LAK on r²SCAN geometries predicts that an In atom (bonded to 5 O at 2.10 to 2.28 Å) in low-density amorphous structure of InGaZnO4 at 5.53 grams per cubic centimetre (defect-free, quenched sample 5) (remark: such values missed their lab check, which had only other elements; a learned potential made the glass) has a quadrupole coupling C_Q of ¹¹⁵In of -185 MHz.
r2SCAN gives La-doped wurtzite AlN with La on 8.33% of cation sites ((0001) film at 0% biaxial strain, one quasi-random Al44La4N48 cell, single domain) (remark: not checked against measurements) a piezoelectric constant e33 of 1.45 C/m², a piezoelectric constant e31 of -0.56 C/m², a piezoelectric constant e15 of -0.42 C/m² and a piezoelectric constant e31,f of a clamped film of -1.02 C/m².
RPBE-D3//r²SCAN+rVV10 predicts that AlCl3 on C-type (bixbyite) In2O3(111) after fluorination to 10.1 F per square nanometre (coverage 0.56 per nm², intact) (remark: not checked against measurements; one of several forms of this termination; counts from the monomer, though the vapour can be largely dimers; a bond of the surface opens) has an adsorption energy (negative if bound) of -2.16 eV.
rev-vdW-DF2//r²SCAN+rVV10 predicts that tetrakis(dimethylamido)hafnium adsorbed on a full inhibitor layer of 1-octanethiol (bound by OctSH → C8H17S* + ½ H2; 6.1 per nm²) on bare Cu(111) (1.48 nm² cell) (remark: not checked against measurements) has a molecular adsorption energy (negative if bound) of -0.45 eV.
ωB97M-V/SMD//B3LYP-D4 predicts that the first transition state in the aqueous cleavage of the Si-N bond of Si(NH2)2F-NHSiH3 (a cluster model of silicon nitride) by F⁻ with NH4⁺ (3 further explicit waters, etchant at 1 mol/L, its parts already together, associative path; at this point: Si-F forms) has a Si-N Wiberg bond order (bond to the leaving group) of 0.76, an intrinsic atomic orbital charge on the central Si of 1.84 e, an intrinsic atomic orbital charge on the leaving N of -1.20 e and a Si-F Wiberg bond order (forming bond) of 0.12.
ωB97M-V//ωB97X-D3(BJ) predicts that the gas-phase dissociation SnCl4(NHMe2) → SnCl3(NHMe2) + Cl (remark: not checked against measurements) has a bond dissociation energy at 0 K of 3.39 eV.
PBEsol ΔSCF on HSE06 geometries gives a Si atom (bonded to 3 O at 1.62 to 1.64 Å and 1 Si at 2.53 Å; 1.2 Å from the defect's centre; 3.2 Å into the amorphous SiO2 from the interface) at an O vacancy (charge 0; 2.5 Å into the amorphous SiO2 from the interface) in a stack of SiO2 on (001) silicon (model 2) (remark: atoms' shifts narrowly missed their lab check; one small model of the interface; the frozen core made Si's shifts 12% too large in test molecules; includes this model's interface dipole) a core-level Si 2p binding-energy shift (relative to the mean line inside the Si without the defect) of 3.11 eV, an initial-state part of the Si 2p shift (relative to the mean line inside the Si without the defect) of 1.39 eV and a final-state (screening) part of the Si 2p shift (relative to the mean line inside the Si without the defect) of 1.72 eV.
r2SCAN predicts that an In atom (bonded to 6 O at 2.08 to 2.27 Å) in amorphous oxide with a metal composition of In:Ga:Zn = 4:1:1 (defect-free, quenched sample 3) (remark: such values missed their lab check, which had only other elements; a learned potential made the glass) has a quadrupole coupling C_Q of ¹¹⁵In of 92 MHz and a field-gradient asymmetry η of 0.66.
r²SCAN+rVV10 predicts that the reaction C2H5* → H* + C2H4(g) (β-hydride elimination; the group's β H atom goes to the C atom that bore the alkyl) at two neighbouring top atoms (C-C2H5 and C-H) on otherwise H-covered 4H-SiC(000-1) (0.98 nm² cell) (remark: not checked against measurements; a lower path may exist) has an activation barrier of 4.01 eV and a reverse barrier (from the adsorbed products) of 3.27 eV.
r²SCAN+rVV10 predicts that Lu-doped wurtzite GaN with Lu on 8.33% of cation sites ((0001) film at -2% biaxial strain, one quasi-random Ga44Lu4N48 cell) has a density of 6.754 g/cm³, an effective polar phonon frequency (perpendicular to c) of 569 cm-1 and an effective polar phonon frequency (along c) of 536 cm-1.
r2SCAN gives (10-11) cleavage of trigonal SiO2 (space group #152) (α-quartz structure, a corrugated cut whose sides interlock by 0.76 Å, with O outermost on both sides) (remark: this cut was chosen for its relaxed work, and a flat one may break fewer bonds; the indices depend on the axes' setting, which may be turned 180° about c from the usual one) a density of broken bonds of 5.9 per nm².
r²SCAN-D4//ωB97X-D3(BJ) predicts that the capture of a free electron by vapor-phase (CF3CO)2O with dissociation to CF3CO2⁻ + CF3CO (parent molecule: trifluoroacetic anhydride) (remark: not checked against measurements) has a thermochemical threshold energy at 0 K of -0.58 eV.
r2SCAN predicts that the complex formed by an O-site vacancy and an interstitial H atom in monoclinic HfO2 (in its lowest form at each charge) (remark: not checked against measurements) has a lowest principal value of the elastic dipole (positive if it expands the crystal) (charge -1, Fermi level at the valence band top) of -5.1 eV, a middle principal value of the elastic dipole (positive if it expands the crystal) (charge -1, Fermi level at the valence band top) of -1.5 eV and a highest principal value of the elastic dipole (positive if it expands the crystal) (charge -1, Fermi level at the valence band top) of 7.6 eV.
harmonic transition-state theory on rev-vdW-DF2 gives the dissociation of adsorbed SiH2CH3 into adsorbed CH3 and SiH2 on Si-terminated C49 TiSi2(021) (lattice parameters a < c < b) (remark: this method missed its lab check on barriers) a log10 of the forward rate constant in s⁻¹ (200 °C) of -1.5, a log10 of the forward rate constant in s⁻¹ (300 °C) of 0.9, a log10 of the forward rate constant in s⁻¹ (400 °C) of 2.7 and a log10 of the backward rate constant in s⁻¹ (300 °C, per site at unit coverages) of 1.1.
PBEsol predicts that Al-doped rutile TiO2 with 2 Al replacing Ti and 1 O vacancy per 16 formula units (lowest arrangement found, (110) film strained 50% of the way to the lattice of RuO2, space group Cm) (remark: not checked against measurements; the rutile cell can't hold a distortion that may lower it; for one orientation of the dopants) has a lowest zone-center optical phonon (47-atom cell, no LO-TO splitting) of 80 cm-1 and a highest zone-center optical phonon (47-atom cell, no LO-TO splitting) of 876 cm-1.
harmonic transition-state theory on RPBE//rev-vdW-DF2 gives the reaction BC* → B* + C* on Si-terminated IrSi(011) (axes b < a < c) (remark: the surface itself rearranges) a log10 of the forward rate constant in s⁻¹ (200 °C) of -2.5, a log10 of the forward rate constant in s⁻¹ (300 °C) of 0.2 and a log10 of the forward rate constant in s⁻¹ (400 °C) of 2.1.
PBEsol on r²SCAN geometries predicts that As_N at the (0001) I2 stacking fault in hexagonal InN (space group #186) (charge 0) (remark: not checked against measurements) has a segregation energy (on the site nearest the fault plane, negative if bound) of -0.123 eV.
HSE06 gives a N interstitial in β-Si3N4 (net spin 1 μB at charge 0 and 0 μB at charge -1, in a metastable form at charge 0) (remark: such energies were too low in their lab check) a vertical emission energy if radiative (electron capture at charge 0) of 2.27 eV, a vertical photoionization energy (electron release from charge -1) of 5.42 eV, a vertical emission energy if radiative (hole capture at charge -1) of 0.35 eV and a vertical photoionization energy (hole release from charge 0) of 3.50 eV.
ωB97X-D3(BJ) gives the MoI4 + SiH3 → MoI3 + SiH3I TS (abstraction, gas phase) (quartet path) a magnitude of the imaginary frequency of 122 cm-1, a Mo-Si distance (additional bond between the two reactants) of 2.89 Å, a Mo-Si Mayer bond order (additional bond between the two reactants) of 0.34, a total Hirshfeld charge on the first reactant's atoms of -0.02 e and a net spin population on the first reactant's atoms of 2.85.
PBEsol predicts that N solute atom at a CSL interface of Ir(111) and Ti(0001) (one solute atom per 1.02 nm², matched at 16:13 surface cells, rotated by 13.9°, Ti strained by 2.7% and 2.7%) (remark: the same calculation in r2SCAN missed its lab check; an idealized interface, with no sites tried inside the Ti; the interface's composition is only metastable; a lower structure may exist; the conductor would break within itself first) has a Rice-Wang change in the work of separation per solute atom (negative if embrittling) (solute on the Ir fracture surface) of 1.73 eV.
r2SCAN gives an O atom (bonded to 1 In and 3 Zn; 3.09 Å from the defect) at an O vacancy holding one H (charge -1; as H on metal; the missing O was bonded to 2 In and 2 Zn; nearest metals Zn at 1.9 Å, Zn at 2.0 Å, In at 2.2 Å, In at 2.4 Å and Zn at 3.3 Å) in amorphous oxide of In and Zn in the atomic ratio 1:2 (remark: not checked against measurements; a learned potential made the glass; it may ionize in a larger cell; metals trap two of the electrons, and in HSE06 such forms are almost never as stable as charge +1; without the cell's charged background, about 0.2 eV higher per unit of positive charge; with the core hole its sign may differ) an initial-state O 1s binding-energy shift (relative to its element's mean in the defect-free film) of 0.61 eV and an initial-state O 1s binding-energy shift (relative to the same atom without the defect) of 0.07 eV.
PBEsol (partly with r²SCAN force constants) + T-matrix and Boltzmann transport predicts that an interstitial C atom in zinc-blende BAs (charge +1, 1 unpaired electron, no free-carrier scattering, 1e20 defects/cm³) (remark: the same calculation in r2SCAN missed its lab check on dopants that give free carriers; leaves out scattering by the defect's spin or reorientation; from a small supercell, whose images affect the defect strongly) has a reduction of the lattice thermal conductivity at 300 K of 88 % and an added thermal resistivity at 300 K of 5.9 m K/kW.
r²SCAN+rVV10 gives acetic acid adsorbed on bare CoSi2(111), ending in a Si-Co-Si trilayer (coverage 0.91 per nm², intact) (remark: not checked against measurements; at best metastable, as a reacted form is lower in r2SCAN+rVV10) an adsorption energy (negative if bound) of -1.04 eV.
r²SCAN ΔSCF on r²SCAN+rVV10 geometries predicts that a surface Ru atom (bonded to O and 9 Ru, and to O of the adsorbate; 1.1 Å below the adsorbate-free surface's top heavy atom; one of 6 alike) beside intact adsorbed RuO4 on Ru(0001) surface with a 1/4 ML p(2×2) oxygen adlayer in hcp hollow sites (coverage 0.99 per nm²) (remark: its lab check passed, but had no case like this; partly dissociated, with a bond stretched by over 18%; at best metastable, as a reacted form is lower) has a core-level Ru 3d5/2 binding energy (from the Fermi level, calibrated to one measured line) of 280.26 eV, a core-level Ru 3d5/2 binding-energy shift (relative to the substrate's own line) of 0.26 eV, an initial-state part of the Ru 3d5/2 shift (relative to the substrate's own line) of 0.31 eV and a final-state (screening) part of the Ru 3d5/2 shift (relative to the substrate's own line) of -0.05 eV.